Calculated properties

HSE06 run on cubic InP(100) deposited on cubic CdS(100), coincidence cell 2 (remark: this method missed its lab check) finished: CBO (InP − CdS) = -0.07 eV; vs expt.: the interface of CdS with InP: conduction band offset = 0.56 eV (in size, p-InP on N-CdS, C-V intercept)
r²SCAN+rVV10 with dielectric-dependent hybrid r²SCAN band edges run on tetragonal CuGaTe₂(110) deposited on cubic InAs(110) (remark: this method missed its lab check) finished: CBO (CuGaTe₂ − InAs) = 1.16 eV
HSE06 run on F-43m ZnTe(100) on F-43m CdS(100), fit 2 (remark: this method missed its lab check) finished: CBO (ZnTe − CdS) = 1.37 eV
r²SCAN+rVV10 with HSE06 band edges run on zinc-blende ZnTe(110) deposited on tetragonal CuInSe₂(110) (remark: this method missed its lab check) finished: CBO (ZnTe − CuInSe₂) = 1.36 eV